First-principles data

r²SCAN+SOC gives the NiZr2P2 (10-10) surface (P6_3/mmc) (13.0 Å film) (remark: doubtful: it includes the strain energy of another functional's geometry) a surface energy per unit area of 2.2 J m⁻².

PBEsol gives the Yb5Si3 (10-11) surface (P6_3/mcm) (9.5 Å film) a workfunction of 2.9 eV.

HSE06 predicts that Pb3Se2S (Cmcm) has a computed Eg of 0.2 eV.

MACE-MPA-0 (machine-learned potential) gives Co2CuSrF8 (Cmmm) (remark: without LO-TO splitting) a highest phonon wavenumber at q = 0 (without LO–TO splitting) of 416 cm^-1.

HSE06 predicts that La4NP2Bi (Cmcm) has a computed Eg of 0.0 eV.

PBEsol gives Fe substituting for Co (site 2 of 3) in VCo7 (P-6m2) (1 in 21) (remark: doubtful) an energy of substitution of 0.1 eV.

PBEsol gives SmLaN2 (P4/mmm) a mass density of 7.814 g/cc, an avg. NN distance rNN of 2.561 angstrom, a Sm–neighbour distance averaged over the 6 closest atoms of 2.564 angstrom and a La–neighbour distance averaged over the 6 closest atoms of 2.564 angstrom.

LDA gives ordered Hf0.5Zr0.5IrSb (P-42m) an average DOS within approximately ±0.4 eV of the Fermi level of 0.314 states/eV per atom and an excess enthalpy over a mechanical mixture of P-42m HfIrSb and P-42m ZrIrSb of -5.567 meV per atom.

PBEsol gives Ta2W4Mo (Cm) an average DOS within approximately ±0.2 eV of the Fermi level of 0.405 states/eV per atom, an isotropic shear modulus μ (Hill approximation) of 123.6 GPa, an E_Hill of 323.8 GPa, a ν_VRH of 0.310, a longitudinal sound velocity vl (polycrystalline) of 5.050 km/s and a polycrystalline transverse sound velocity of 2.651 km/s.

HSE06 predicts that Bi6AuPd (R-3) has an average DOS within approximately ±0.4 eV of the Fermi level of 0.430 states/eV per atom.

PBEsol predicts that Ni4TaZrSi4 (Cmmm) has a computed Eg of 0.0 eV.

PET-OMat-S (machine-learned potential) predicts that Au substituting for Zn in Ca2Zn3Al (P63/mmc) (1 in 18) has an energy of substitution of -1.0 eV.